According to HSE, Pt at an interstitial site (Pt(i)) in gallium mononitride (GaN) (spin magnetic moments of 0 and 1 μB in charge states +4 and +3, respectively) (remark: one charge is never the lowest (negative U); such energies were too low in their lab check) has a vertical emission energy if radiative (electron capture at charge +4) of 2.03 eV and a vertical photoionization energy (hole release from charge +4) of 1.18 eV.